Computed values

Within r2SCAN meta-GGA, NaBH3 (C2/m) (metal: Na) is found to have a lower limit of the electrochemical stability window vs. Na of 0.10 V, a Na capacity of the first reduction step of 849 mAh/g, an oxidation potential vs. Na metal of 0.10 V and a Na capacity of the first oxidation step of 202 mAh/g.